Compound	Symmetry	Method	E_f [eV/atom]
Hf2TiInB	P4/mmm	r²SCAN	-0.5
Ag₂ThBr₆	#58	r²SCAN+rVV10	-1.3
Cs3TlTe2O8	P-3m1	r²SCAN	-1.4
SnBiSb	#156	r²SCAN+rVV10	0.1